Simulation summary

We ran RPBE//r2SCAN+rVV10 on the ligand transfer F* + B(CH3)3 → CH3* + BF(CH3)2, which hands CH3 to a top Si atom (originally bonded to 3 O and 1 F) on alpha-cristobalite SiO2 (101) surface bearing 4.9 F per square nanometre (1.63 nm² cell) (remark: not checked against measurements) and found that its E_ads before reaction (negative = bound) is 0.24 eV, its ΔEr from isolated reactants to desorbed products is -0.22 eV, its reaction energy to the adsorbed products, referenced to the separated reactants, excluding desorption is -0.07 eV and its E_des of the gaseous product is -0.15 eV. We ran HSE06-D3(BJ)//r2SCAN+rVV10 on the reaction Ge2H6(g) + Cl* → GeH3* + GeH3Cl(g) (exchange with a surface group; the two bonds swap partners) at a surface Ge atom on Cl-covered Ge(001)-2×1 (2.56 nm² cell) (remark: not checked against measurements) and found that its E_ads before reaction (negative = bound) is -0.32 eV, its reaction energy after desorption of the gaseous product, relative to the separated reactants is -0.44 eV, its reaction energy to the adsorbed product state, referenced to the separated reactants, before desorption is -0.68 eV and its product desorption energy is 0.24 eV.